DFT results

Crystal & Symmetry & System & Functional & Theoretical bandgap [eV] \\
\hline
SnZnAsSb & Cc & - & hybrid DFT (HSE06) & 0.4 \\
V2PdAgS4 & P-3m1 & (11-20) surface, 4.7 Å film & PBEsol+DMFT & 0.0 \\
Mg3Pd intermetallic & - & (11-20) surface slab, thickness: approx. 12 Å & HISS & 0.0 \\
Na2O (disodium oxide) & P4_2/mnm & - & DFT (r2SCAN) & 1.6 \\